DFT results

- adsorbate-free Ir(111), C atom (in CH3; bonded to 3 H, and to Ir of the surface) of reacted ZnMe2 (split into CH3Zn (on Ir) and CH3 (on Ir)), adsorbed at a surface density of 0.98 × 10¹⁴ per cm²: r2SCAN+rVV10 (remark: other products may be lower) carbon–hydrogen bond length 1.09 Å, adsorbate–surface C–Ir bond length 2.11 Å, vertical offset Δz from the highest non-H atom of the pre-adsorption surface 2.2 Å
- α-cristobalite SiO2(101) surface with 2.4 OSi(CH3)3 and 2.4 OH groups per nm², C atom (in a molecule with no bond to the surface; bonded to H and 2 O) of intact adsorbed HCOOH, adsorbed at a surface density of 0.61 × 10¹⁴ per cm²: r2SCAN+rVV10 (remark: one of several forms of this termination; at best metastable, as a reacted form is lower) carbon–hydrogen bond length 1.10 Å, shortest C-O bond distance 1.21 Å, longest C–O bond length 1.31 Å, vertical offset Δz from the highest non-H atom of the pre-adsorption surface -0.9 Å
- clean monoclinic HfO2(001) slab, C atom (bonded to H and 2 C; one of 3 alike) of intact adsorbed pyridine, adsorbed at a surface density of 0.95 × 10¹⁴ per cm²: r2SCAN+rVV10 (remark: the surface is metastable, as it has a lower form; a bond of the surface opens) carbon–hydrogen bond length 1.08 Å, length of the shortest carbon–carbon bond 1.38 Å, maximum C–C bond length 1.39 Å, vertical offset Δz from the highest non-H atom of the pre-adsorption surface 2.8 Å
- bare Mo(110), C atom (bonded to H, C and S, and to 2 Mo of the surface) of intact adsorbed thiophene, coverage 0.89 per nm²: r2SCAN+rVV10 (remark: at best metastable, as a reacted form is lower) carbon–hydrogen bond length 1.10 Å, bond distance R(C–C) 1.47 Å, carbon–sulfur bond length 1.86 Å, length of the shortest bond from carbon to surface molybdenum 2.41 Å, max. C-Mo bond length (adsorbate-substrate) 2.42 Å, vertical offset Δz from the highest non-H atom of the pre-adsorption surface 1.9 Å
- Al2O3(0001) (α phase, clean surface), C atom (in C9H24HfN3; bonded to 3 H and C; 3.2 Å above the adsorbate-free surface's top heavy atom; one of 2 alike) of the adsorbed product of the step Hf(NEtMe)4 → Hf(NEtMe)3* + NEtMe*, adsorbed at a surface density of 0.73 × 10¹⁴ per cm²: r2SCAN+rVV10 (remark: the product may have lower forms) carbon–hydrogen bond length 1.09 Å, bond distance R(C–C) 1.52 Å
- a-InGaZnO4 functionalized with OH at 6.9 groups/nm², C atom (bonded to H, N and C; one of 2 alike) of intact adsorbed pyridine, adsorbed at a surface density of 0.86 × 10¹⁴ per cm²: r2SCAN+rVV10 (remark: one small patch, and a learned potential made the glass; the surface is metastable, as it has a lower form; a bond of the surface opens) carbon–hydrogen bond length 1.09 Å, carbon–nitrogen bond length 1.34 Å, bond distance R(C–C) 1.38 Å, vertical offset Δz from the highest non-H atom of the pre-adsorption surface 1.1 Å
- TiN(111), with a full layer of O in the places of the next N, and H on one O in three, C atom (in C6H19N2Si, which has no bond to the surface; bonded to 3 H and Si; C-Si 1.87 Å) of reacted SiMe2(NMe2)2 (turned into C6H19N2Si (with H from the slab, with no bond to the surface)), coverage 1.08 per nm²: r2SCAN+rVV10 (remark: an idealized termination; other products may be lower) carbon–hydrogen bond length 1.09 Å, vertical offset Δz from the highest non-H atom of the pre-adsorption surface 5.2 Å
- pristine AlN(10-10), C atom (in C5H7O2; bonded to H and 2 C) of reacted acetylacetone (enol) (split into C5H7O2 (on Al and N) and H (on N)), adsorbed at a surface density of 1.08 × 10¹⁴ per cm²: r2SCAN+rVV10 (remark: other products may be lower) carbon–hydrogen bond length 1.08 Å, length of the shortest carbon–carbon bond 1.34 Å, maximum C–C bond length 1.52 Å, vertical offset Δz from the highest non-H atom of the pre-adsorption surface 2.3 Å
- bare Ge(100), with buckled dimers (p(2×2)), C atom (in C2H6In; bonded to 3 H and In; one of 2 alike) of reacted InMe3 (split into C2H6In (on Ge) and CH3 (on Ge)), coverage 0.78 per nm²: r2SCAN+rVV10 (remark: other products may be lower) carbon–hydrogen bond length 1.09 Å, carbon–indium bond length 2.17 Å, vertical offset Δz from the highest non-H atom of the pre-adsorption surface 2.6 Å
- bare NiSi(010), in the setting Pnma, whose b is the shortest axis, C atom (bonded to H and 2 C, and to Si of the surface) of intact adsorbed CoCp(CO)2, coverage 0.89 per nm²: r2SCAN+rVV10 (remark: the thin slab distorts; the surface is metastable, as it has a lower form; partly dissociated, with a bond stretched by over 18%; a bond of the surface opens) carbon–hydrogen bond length 1.10 Å, length of the shortest carbon–carbon bond 1.50 Å, maximum C–C bond length 1.51 Å, adsorbate–surface C–Si bond length 1.99 Å, vertical offset Δz from the highest non-H atom of the pre-adsorption surface 1.9 Å
- Si-terminated bare CoSi2(111) surface (outermost trilayer Si-Co-Si), C atom (bonded to 3 H and C; one of 2 alike) of intact adsorbed SiH3(NEt2), adsorbed at a surface density of 0.91 × 10¹⁴ per cm²: r2SCAN+rVV10 (remark: at best metastable, as a reacted form is lower) carbon–hydrogen bond length 1.09 Å, bond distance R(C–C) 1.51 Å, vertical offset Δz from the highest non-H atom of the pre-adsorption surface 3.1 Å
- adsorbate-free W(110), C atom (in C6H5S; bonded to H and 2 C, and to 2 W of the surface) of reacted PhSH (split into C6H5S (on W) and H (on W)), adsorbed at a surface density of 0.88 × 10¹⁴ per cm²: r2SCAN+rVV10 (remark: other products may be lower) carbon–hydrogen bond length 1.11 Å, bond distance R(C–C) 1.47 Å, length of the shortest bond from carbon to surface tungsten 2.48 Å, max. C-W bond length (adsorbate-substrate) 2.58 Å, vertical offset Δz from the highest non-H atom of the pre-adsorption surface 2.0 Å